Simulation summary

[PBE] AlP (Imm2), neutral missing P atom, under -1% of biaxial strain in the (110) plane, 32-atom cell, Al-rich (remark: doubtful: it includes the strain energy of another functional's geometry): formation energy = 2.8 eV
[r2SCAN] GeSi7 (P-43m), neutral interstitial Cu, 32-atom cell, Si-rich (remark: doubtful: it includes the strain energy of another functional's geometry): formation energy = 1.8 eV
[MACE-MPA-0 (machine-learned potential)] rutile TiO2, neutral missing O atom, 24-atom cell, O-rich: formation energy = 4.6 eV
[LDA] tetragonal Bi2Pd, neutral Bi on the Pd site, 27-atom cell, Pd-rich (remark: doubtful: it includes the strain energy of another functional's geometry): formation energy = 2.5 eV
[MS2] alpha-Ga, neutral vacancy, 32-atom cell, from the pure elements (remark: doubtful: it includes the strain energy of another functional's geometry): formation energy = 1.1 eV
[PET-OMat-S (machine-learned potential)] GeSi2N4 (P2_1/m), neutral missing Ge atom, 28-atom cell, from the pure elements: formation energy = 8.8 eV
[PET-OMat-S (machine-learned potential)] Ge4Si (I-4m2), neutral missing Ge atom (site 2 of 5), 50-atom cell, Si-rich: formation energy = 2.9 eV
[r2SCAN+D4] Cd2ZnS3 (Imm2), neutral Zn vacancy, 30-atom cell, from the pure elements (remark: doubtful: it includes the strain energy of another functional's geometry): formation energy = 4.8 eV
[PBE] Cd5Se2Te3 (Cm), neutral missing Te atom (site 2 of 3), 30-atom cell, from the pure elements: formation energy = 2.3 eV
[PET-OMat-S+D3(BJ) (machine-learned potential)] GaAlN2 (P3m1), neutral missing Ga atom (site 2 of 2), 32-atom cell, from the pure elements: formation energy = 7.3 eV
[PET-OMat-S (machine-learned potential)] InScO3 (R32), neutral In on the Sc site, 40-atom cell, from the pure elements: formation energy = 4.9 eV
[PBEsol] SiGe5N8 (Cc), neutral missing Ge atom (site 3 of 5), 28-atom cell, from the pure elements: formation energy = 9.5 eV
[PBEsol] Cd2In3GaO8 (R-3m), neutral interstitial In, 28-atom cell, from the pure elements: formation energy = 2.9 eV
[PBE+D3(BJ)] WS2 (P6_3/mmc), neutral missing S atom, 24-atom cell, W-rich: formation energy = 2.0 eV
[WC] In4GaAs5 (Cm), neutral As-on-In antisite (site 2 of 2), 30-atom cell, from the pure elements (remark: doubtful: it includes the strain energy of another functional's geometry): formation energy = 1.7 eV
[PBE] SC16 GaAs (Pa-3), neutral interstitial Li, 32-atom cell, As-rich (remark: doubtful: it includes the strain energy of another functional's geometry): formation energy = 0.7 eV
[SevenNet-l3i5+D3(BJ) (machine-learned potential)] Al3PAsSb (Cm), neutral P on the Sb site, 36-atom cell, from the pure elements: formation energy = -1.0 eV
[PBEsol] SnGe2SiO8 (P2), neutral Si on the Ge site (site 1 of 2), 24-atom cell, from the pure elements: formation energy = -2.8 eV
[r2SCAN+D3(BJ)] SrN2 (I4/mmm), neutral missing N atom, 24-atom cell, N-rich (remark: doubtful: it includes the strain energy of another functional's geometry): formation energy = 1.0 eV
[PBEsol] Sc2InAl2N5 (R-3m), neutral N vacancy (next to 3 Al and 3 Sc), 40-atom cell, from the pure elements: formation energy = 4.2 eV
[MACE-MPA-0 (machine-learned potential)] Ge2As2Te5 (P-3m1), neutral Te on the As site, 36-atom cell, from the pure elements (remark: doubtful: it includes the strain energy of another functional's geometry): formation energy = 0.4 eV
[PET-MAD-S 1.6 (machine-learned potential)] Si3CGe2 (I-4m2), neutral C on the Ge site, 30-atom cell, from the pure elements: formation energy = 0.1 eV
[PBE] VTiSi2 (Pmmm), neutral Ti on the vanadium site, 32-atom cell, from the pure elements: formation energy = -0.4 eV
[SevenNet-0+D3(BJ) (machine-learned potential)] cubic CaF2, neutral missing Ca atom, 24-atom cell, F-rich: formation energy = 1.9 eV